DFT results

a-Al2O3 with a surface OH coverage of 7.2 per nm², reaction WF6 → WF5* + F* at a full inhibitor layer of acetic acid (bound by AcOH + OH* → C2H3O2* + H2O; 5.4 per nm²), less one molecule per cell,, 1.11 nm² cell / r2SCAN+rVV10 (remark: not checked against measurements; a product has no bond to the surface, and might desorb; a surface atom is drawn up, over an unknown barrier; one patch of a glass that a learned potential made; the reference layer relaxed to a lower form; the slab has a lower form) / reaction energy (from the separated reactants to the adsorbed products): -0.19 eV
a-Ta2O5 with a surface OH coverage of 4.7 per nm², reaction C4H12NSi* + H2O → C4H13NOSi + H* at a full inhibitor layer of bis(dimethylamino)dimethylsilane (bound by SiMe2(NMe2)2 + H* → SiC4H12N* + C2H7N; 3.1 per nm²), 1.27 nm² cell / HSE06-D3(BJ)//r2SCAN+rVV10 (remark: r2SCAN+rVV10 missed its lab check on layers' densities and losses; a higher saddle may lie on the way; one patch of a glass that a learned potential made; the slab has a lower form) / activation barrier (from the adsorbed state): 1.68 eV / transition-state energy (relative to the separated reactants): 1.03 eV
gas-phase dissociative ionization e⁻ + ZnMePh → ZnPh⁺ + CH3 + 2 e⁻ / ωB97M-V//ωB97X-D3(BJ) (remark: not checked against measurements) / thermochemical threshold energy at 0 K: 10.28 eV
reaction Mo((CH3)3CN)2(N(CH3)2)2* → Mo(CH3C(CH2)(CH3)N)((CH3)3CN)(N(CH3)2)2* + H* on Mo(321) / RPBE//rev-vdW-DF2 (remark: this method puts whole depositions too far uphill) / reaction energy (each species adsorbed separately): -0.71 eV